| Crystal | Symmetry | Case | Functional | Remark | Result |
|---|---|---|---|---|---|
| hydroxylated hexagonal La2O3(0001), with 10.0 OH per nm² | - | reaction O-H* + O-La(iPrCp)2* → (O)2La(iPrCp)* + iPrCpH (later ligand exchange; following O-H* + La(iPrCp)3 → O-La(iPrCp)2* + iPrCpH; the grafted La is bonded to one O and two OH of the surface), 1.20 nm² cell | ωB97M-V//r2SCAN+rVV10 | r2SCAN+rVV10 missed its lab check on barriers | ΔE‡ 1.08 eV; ΔE‡_rev (adsorbed products) 0.20 eV; overall energy barrier including desorption (largest rise from any state to a later one) 2.00 eV |
| bare α-quartz SiO2(0001), closed by siloxane bridges | - | reaction Sn(NMe2)4 → Sn(NMe2)3* + NMe2* (dissociative adsorption), 1.44 nm² cell | r2SCAN+rVV10 | not checked against measurements; another bond may react more easily; may be largely strain | reaction energy ΔE, separated reactants → product 2.74 eV |
| gas-phase dissociation Co(CO)2(NO)(py) → Co(CO)(NO)(py) + CO | - | py: pyridine | PBE0-D3(BJ)//ωB97X-D3(BJ) | not checked against measurements | D_0 1.27 eV |
| monoclinic Ga₂O₃ | - | Au_Ga, charge +1, spin 1/2, on the Ga site with 6 O at a mean 2.00 Å, about C1 symmetry, nucleus: Ga with 6 O at 1.91 to 2.15 Å, 3.13 Å from the atom with the most spin | PBEsol on HSE06 geometries | - | e²qQ/h for ⁶⁹Ga 8.88 MHz; net spin within the atom's Voronoi cell 0.000 electrons |
| OsAl | Pm3̄m | Rh diffusion via vacancies, occupying the Os lattice site, associated with a missing Os atom | optB86b-vdW on r2SCAN geometries | the same calculation in r2SCAN missed its lab check | Q at fixed vacancy concentration 2.78 eV |
| reaction Co(EtCp)2* → Co(EtCp)* + (EtCp)* on Co/Si-terminated CoSi2(110) | - | - | RPBE//rev-vdW-DF2 | DFT didn't follow the whole path | forward barrier Ea,fwd, referenced to the adsorbed reactant 2.34 eV; Ea,app (from the gas-phase reactant) 1.87 eV |
| amorphous multicomponent oxide with In, Ga and Zn cations in a mole ratio of 1:3:6 | - | Zn atom (neighbours O at 2.00, 2.01 and 2.04 Å; H at 1.69 Å; nearest metal Zn at 2.85 Å; 1.69 Å from the defect) at an O vacancy holding one H (charge 0; as H on metal; the missing O was bonded to 1 Ga and 3 Zn; nearest metals Zn at 1.6 Å, Ga at 1.8 Å, Zn at 2.2 Å, Zn at 2.7 Å and Zn at 3.5 Å) | r²SCAN | not checked against measurements; a learned potential made the glass; the isotropic part lacks core polarization; this form is never the stable one in HSE06 | a_iso(⁶⁷Zn) 16.9 MHz; smallest-magnitude ⁶⁷Zn A-tensor principal component 14.2 MHz; intermediate-magnitude ⁶⁷Zn A-tensor principal component 15.7 MHz; principal ⁶⁷Zn hyperfine coupling constant of largest magnitude 20.8 MHz |
| ZrSiO4 | I41/amd | F on O's site next to Y on Zr's site, in its lowest form at each charge | HSE06 | not checked against measurements | relaxation volume of the defect with charge 0 8.3 Å3; strain derivative of the formation energy in charge state 0 under tensile biaxial strain in the (001) plane -134 meV/%; lowest slope of formation energy vs. tensile strain among defect orientations, uniaxial stress along [100], charge 0 -80 meV/%; strain derivative of the defect formation energy for uniaxial stress along [100] (tensile strain positive), charge state 0, maximum over defect orientations -49 meV/% |
| ordered Hf₀.₅Zr₀.₅O₂ | Pc | N_O-Sc_Hf pair, polar orthorhombic phase, Hf and Zr in alternate (001) planes, charge +3, spin 1/2, on the O site with 2 Hf and 1 Zr at a mean 2.11 Å, about C1 symmetry, nucleus: O with 2 Hf at 2.12 to 2.21 Å and 2 Zr at 2.14 to 2.30 Å, 2.53 Å from the atom with the most spin | r2SCAN on HSE06 geometries | in a test radical the isotropic part was over 25% off the all-electron value | isotropic part of the ¹⁷O hyperfine tensor -6.50 MHz; anisotropic ¹⁷O hyperfine coupling constant b (A∥ = a + 2b) -3.61 MHz |
| bare θ-TaN(0001), ending in Ta | - | C atom (in C2H6N; bonded to 3 H and N, and to Ta of the surface; one of 2 alike) of reacted SiMe2(NMe2)2 (split into C4H12NSi (on Ta) and C2H6N (on Ta)), 1.12 nm⁻² coverage | RPBE ΔSCF on r2SCAN+rVV10 geometries | not checked against measurements; the surface is metastable, as it has a lower form; other products may be lower | EB(C 1s) + Φ(adsorbate-free surface) − EB(C 1s, C bonded to 3 H and N in SiMe2(NMe2)2 gas) -0.29 eV |
| a Ga vacancy near the interface of Al2SiO5 on GaN(0001) | - | 4.1 Å into the GaN from interface 2, the N face, (000-1), of GaN against Al2SiO5, at a site bonded to 4 N | HISS | one site in one model; the same calculation in HSE06 missed its lab check | (0/-1) charge transition level above the VBM of GaN 1.96 eV; (-1/-2) charge transition level above the VBM of GaN 2.36 eV |
| amorphous In-Ga-O with In:Ga = 1:5 | - | O atom (neighbours Ga at 1.82 Å (which has 3 O), Ga at 1.88 Å (4 O), Ga at 2.00 Å (5 O); 1.69 Å from the defect) at an O vacancy holding one H (charge 0; as H on metal; the missing O was bonded to 3 Ga; nearest metals Ga at 1.9 Å, Ga at 1.9 Å, Ga at 2.5 Å, Ga at 3.3 Å and Ga at 3.5 Å) | r²SCAN | not checked against measurements; a learned potential made the glass; this form is never the stable one in HSE06 | ¹⁷O a_iso -72.0 MHz; principal value of A(¹⁷O) with the smallest magnitude -55.0 MHz; ¹⁷O hyperfine principal value (intermediate in magnitude) -56.0 MHz; largest-magnitude principal value of the ¹⁷O hyperfine tensor -105 MHz |